Computed values

LiPd2Be15 [P3m1, trigonal] by DFT (r2SCAN) → incompressibility 129 GPa
AgSi2As3 [Imm2, orthorhombic] by DFT (r2SCAN) → incompressibility 72 GPa
YMnFeO5 [Pbam, orthorhombic] by r²SCAN+U → incompressibility 183 GPa
Sn2GeTe3 [Pnma, orthorhombic] by DFT (r2SCAN) → incompressibility 19 GPa
K2NaGaH2F4 [I4/mmm, tetragonal] by r²SCAN+rVV10 → incompressibility 46 GPa
Cs2Hg2ZnSiSe6 [C2/c, monoclinic] by DFT (r2SCAN) → incompressibility 26 GPa
Zn3Al [R-3m, rhombohedral] by DFT (r2SCAN) → incompressibility 91 GPa
NiAs-type MnSe [P63/mmc, hexagonal] by DFT (r2SCAN) → incompressibility 70 GPa
CsCu2NbTe4 [C2, monoclinic] by r²SCAN+rVV10 → incompressibility 21 GPa
PbU2O2 [I4/mmm, tetragonal] by DFT (r2SCAN) → incompressibility 74 GPa
TiCoRuAl [F-43m, cubic] by DFT-PBEsol → incompressibility 218 GPa
Ni2Be2Ga [I4/mmm, tetragonal] by DFT (r2SCAN) → incompressibility 174 GPa
Ge(SeO3)2 [P-3, trigonal] by r²SCAN+rVV10 → incompressibility 37 GPa
Ti4VB4C3 [P-3m1, trigonal] by DFT (r2SCAN) → incompressibility 263 GPa
Cu3ZnScTe4 [P-43m, cubic] by DFT (r2SCAN) → incompressibility 56 GPa
KZn4As2P [P4/mmm, tetragonal] by DFT (r2SCAN) → incompressibility 40 GPa